We ran transition-state theory on rev-vdW-DF2//r2SCAN+rVV10 (no better than guessing on published processes) on the initial uptake of tetrakis(tert-butoxo)hafnium with no inhibitor on bare Cu(111) versus 4H-SiC(0001), with one H on each top Si atom (precursor at 10 Pa) (remark: this method missed its lab check on sticking probabilities; first steps on ideal surfaces, not a film's selectivity; this approach missed its lab check on selectivity; uptake on H-terminated SiC is rough) and found that its common logarithm of the uptake-rate ratio Cu(111)/H-terminated SiC at 150 °C is 25.0.